Crystal, Symmetry, System, Method, Remark, Result
lithium metatantalate, "R3c, no. 161", "decohesion between adjacent (10-11) planes, LiNbO3 prototype, corrugated fracture plane with 0.60 Å of interlocking, O termination on both faces", r2SCAN+rVV10 on r2SCAN geometries, "not checked against measurements; this cut was chosen for its relaxed work, and a flat one may break fewer bonds", "peak traction (in rigid separation, estimated at r2SCAN's peak opening) 36.6 GPa"
zinc telluride, "F-43m, no. 216", "decohesion between adjacent (111) planes, split across an interplanar gap of 2.65 Å, exposing zinc on one face and tellurium on the opposite face", r2SCAN+rVV10 on r2SCAN geometries, not checked against measurements, "peak traction (in rigid separation, estimated at r2SCAN's peak opening) 10.8 GPa"
indium gallium zinc oxide, "R3m, no. 160", "decohesion between adjacent (0001) planes, ordered-cation R3m structure, cleavage between layers spaced 1.96 Å, terminations O and mixed Ga/O", r2SCAN meta-GGA, not checked against measurements, peak traction (in rigid separation) 28.9 GPa; opening at the peak traction 0.5 Å